{"formula": "L10 CuAu", "sg": "No. 123", "case": "uniaxial strain ∥ [001]: -2.4%", "xc": "N12", "remark": "doubtful: the k-mesh, or the interpolation on it, may be too coarse", "E_strain [meV per atom]": 1.322, "σ_uniaxial (tensile > 0) [GPa]": -0.227}
{"formula": "Zn4HfY3", "sg": "No. 123", "case": "in the Sc3HfZn4 lattice", "xc": "HSE06 hybrid DFT", "DOS near E_F (about ±0.2 eV) [states/eV per atom]": 0.615}
{"formula": "RbKAuAs", "sg": "Ama2", "case": "at 3 GPa", "xc": "DFT (PBEsol)", "theoretical band gap [eV]": 0.88}
{"formula": "Al2Ga3P2Sb3", "sg": "No. 160", "xc": "rMS-RPBEl", "remark": "doubtful: it includes the strain energy of another functional's geometry", "formation energy per atom [eV atom⁻¹]": -0.27}